{"compound": "GaN", "system": "defect pair of gallium-site tin and a gallium vacancy, charge +1, spin 3/2, about Cs symmetry, nucleus: Ga with 4 N at 1.93 to 1.95 Å, 3.91 Å from the atom with the most spin", "method": "r²SCAN on HSE06 geometries", "remark": "the ground state is unsure", "⁶⁹Ga quadrupolar coupling constant C_Q [MHz]": 11.9, "Voronoi atomic spin population ρ [electrons]": -0.004}